At the DD-r2SCAN + one-dimensional multiphonon theory with HSE06 coupling level, a Ti–Mg defect pair (Ti_Si–Mg_Si) in 4H-carborundum (both on k sites of Si, spin moment 2 μB in charge state 0 and 1 μB in charge state -1) (remark: the spin is unsure; from an extrapolated curve; near or past the s-wave limit, so it only shows fast capture; depends on where the coupling is taken; such values missed their lab check badly, and real capture can be far faster) shows a direct NMP hole capture cross section, 300 K, charge state -1 of 9.5e-15 cm². At the HISS + one-dimensional multiphonon theory with HSE06 coupling level, Mg-site Pd in cubic magnesium monoxide (#225) (μ_tot(q = +2) = 0 μB, μ_tot(q = +1) = 1 μB) (remark: the carrier changes its orbital on the way; other routes probably dominate; such values missed their lab check badly, and real capture can be far faster) shows a direct NMP hole capture cross section, 300 K, charge state +1 of 3.5e-23 cm².